Computed values

crystal	symmetry	system	method	remark	result
Sc₂FeCo₃ intermetallic	R3̄m	Hf-on-Sc substitution, sublattice concentration 1/8	r2SCAN+rVV10	-	density of states within about 0.4 eV of the Fermi level 0.690 states/eV per atom; spin polarisation near the Fermi level -38.72 %; net spin moment of the cell 19.74 μB; largest spin moment on one atom 2.582 μB
Ag₃Pd₃Cd₂ intermetallic	Fmmm	-	DFT-HSE06	doubtful: it includes the strain energy of another functional's geometry	energy of mixing from Ag3Cd and Pd3Cd in the Pm-3m structure -110.6 meV/atom
LaCo₂Ga₅ intermetallic	Immm	-	PET-OMat-S (machine-learned potential)	-	formation energy -0.43 eV/atom
RhPtGe	F-43m	-	r2SCAN+SOC	-	density of states within about 0.2 eV of the Fermi level 0.353 states/eV per atom; mean Fermi velocity 8.144 10⁵ m/s
Zn₅S₃Se₂	Imm2	(100) surface, 3.9 Å thick film	N12	-	ionization energy 5.88 eV
V5InBC	Imm2	-	DFT-PBEsol	-	bulk modulus 199 GPa
MoCu intermetallic	P4/mmm	(110) surface, 9.1 Å thick film	DFT-PBEsol	-	work function 4.44 eV
rubidium potassium arsenide (RbK₅As₂)	P3m1	(112̄0) surface, 14.4 Å thick film	DFT-PBEsol	doubtful	work function 2.30 eV